Calculated properties

[r2SCAN on HSE06 geometries] monoclinic HfO₂ [P2₁/c, #14], C on the O site complexed with Zr on the Hf site, charge +1, spin 1/2, on the O site with 3 Hf at a mean 2.08 Å, about C1 symmetry, nucleus: Hf with 7 O at 2.05 to 2.24 Å, 2.99 Å from the atom with the most spin (remark: the isotropic part lacks core polarization): A_iso(¹⁷⁷Hf) = 7.12 MHz, dipolar ¹⁷⁷Hf hyperfine coupling constant T (A∥ = a_iso + 2T) = 0.96 MHz